Simulation summary

Calculations on Al3PAs2 in P3m1 with r2SCAN yield a bulk modulus of 81 GPa.
Calculations on a two-dimensional structure of CdI2-type HfS₂ (2-layer-thick film) with HSE06@PBE yield a calculated smallest direct gap of 3.041 eV.